Q: What does HSE06 give for a (11-20) slab of CoRhF6 (cobalt rhodium fluoride) (R-3, #148) (film 12.4 angstroms in thickness)?
A: The electron affinity (EA) is 7.81 eV.

Q: What does PBEsol give for a two-dimensional crystal of BiSb3SeTe5 (remark: doubtful)?
A: The electron affinity (EA) is 4.31 eV.

Task: estimate the vdW-DF-C09 result for a two-dimensional crystal of Bi2PoSe2 (R3m, #160) (2L) (remark: doubtful).
Answer: electron affinity (EA) 5.76 eV

Q: What does HISS give for ordered PbS0.5Te0.5 (0 0 1) (C2/m, #12) (film 21.5 angstroms in thickness)?
A: The electron affinity (EA) is 3.46 eV.

Task: estimate the HSE06 result for the (010) surface of Ca5MnP4 (Cm) (6.1 Å film) (remark: not the ground state).
Answer: electron affinity (EA) 3.02 eV

Q: What does LDA give for a (1 0 0) slab of CaTl2Br4 (calcium thallium bromide) (C2/m, #12) (film 6.1 angstroms in thickness)?
A: The electron affinity (EA) is 3.21 eV.

Task: estimate the SCAN result for ordered PbSe0.75Te0.25 (1 0 0) (P21/m, #11) (film 10.1 angstroms in thickness) (remark: doubtful: the cells may differ in a second way, such as a distortion that only some of them made, so their differences needn't come from the stated change).
Answer: electron affinity (EA) 3.51 eV

Task: estimate the r2SCAN+rVV10 result for the (11-20) surface of MgLu2TiO6 (R-3) (5.4 Å film).
Answer: electron affinity (EA) 2.61 eV

Task: estimate the vdW-DF2 result for ordered Hg0.5Zn0.5S0.5Se0.5 (0 1 0) (Pm, #6) (film 6.0 angstroms in thickness).
Answer: electron affinity (EA) 4.74 eV

Q: What does r2SCAN give for Ag4SiSe4 (0 1 0) (Cm, #8) (film 13.2 angstroms in thickness)?
A: The electron affinity (EA) is 5.55 eV.

Q: What does r2SCAN give for the (11-20) surface of Cd3Zn2SSe4 (R3m) (8.3 Å film)?
A: The electron affinity (EA) is 4.05 eV.

Task: estimate the HSE06 result for a neutral S-on-P antisite in a sheet of AlPSiS (48-atom cell) (remark: doubtful: the cell's symmetry or starting geometry may have kept it from a lower structure).
Answer: electron affinity (EA) 4.29 eV